zinc-blende ZnSe in F-43m, interstitial Ta
functional: DFT-HSE06
shortest Ta–Se bond length, q = +3: 2.68 Å
shortest Ta–Zn bond length, q = +2: 2.73 Å
shortest Ta–Zn bond length, q = +1: 2.52 Å

monoclinic As2Se3 in P21/c, interstitial Ta
functional: r2SCAN+rVV10
shortest Ta–Se bond length, q = +4: 2.43 Å
shortest Ta–Se bond length, q = +1: 2.42 Å
shortest Ta–Se bond length, q = -1: 2.47 Å
shortest Ta–Se bond length, q = -2: 2.49 Å

γ-indium monoselenide, tantalum interstitial (Ta_i)
functional: r2SCAN+rVV10
shortest Ta–Se bond length, q = +3: 2.66 Å
shortest Ta–Se bond length, q = +2: 2.68 Å
shortest Ta–Se bond length, q = +1: 2.63 Å
shortest Ta–Se bond length, q = -1: 2.54 Å

substitutional Ta on the Mo site with an adjacent H adatom in freestanding single-layer 2H-MoSe2
functional: DFT-HSE06
remark: the same atoms are lower as another defect; such sites, shapes and spins missed their lab check
nearest-neighbor Ta–Se distance in charge state -1: 2.56 Å
Bader charge of the Ta atom in charge state -1: 1.66 e
nearest-neighbor H–Se distance in charge state -1: 1.52 Å
height of hydrogen above the surface atomic plane of the 2D layer (charge state -1): 1.14 Å
Bader charge of the H atom in charge state -1: -0.08 e

wurtzite CdSe in P63mc, interstitial Ta
functional: r2SCAN+rVV10
remark: this charge state isn't settled
shortest Ta–Se bond length, q = +4: 2.42 Å
shortest Ta–Se bond length, q = +3: 2.72 Å
shortest Ta–Se bond length, q = +2: 2.82 Å